DFT results

Task: estimate the ωB97X-D3(BJ) result for the gas-phase ligand exchange Rh(hfac)(CO)2 + Si2H6 → RhH(CO)2 + CF3C(O)CHC(CF3)OSiH2SiH3 (hfac: hexafluoroacetylacetonate).
Answer: r_Rh–H (new bond in product 1) 1.52 Å, Rh–H Mayer bond order in the first product (new bond) 0.92, q_Rh (Hirshfeld, product 1) 0.08 e, interatomic distance R(Si-O) of the newly created bond in the second product 1.71 Å, Si-O Mayer BO (bond formed, product 2) 0.97 and Hirshfeld (stockholder) charge on the reaction-centre Si of the second product 0.30 e

Task: estimate the ωB97X-D3(BJ) result for the reactant complex of the gas-phase oxidative addition RhCl3 + Si2H6 → Rh(SiH3)2Cl3 (singlet).
Answer: bond length d_Rh–H of the additional bond between the two reacting species 1.81 Å, Mayer bond order (MBO) of the additional Rh–H bond linking the reactants 0.30 and Hirshfeld partial charge summed over the first reactant's atoms -0.21 e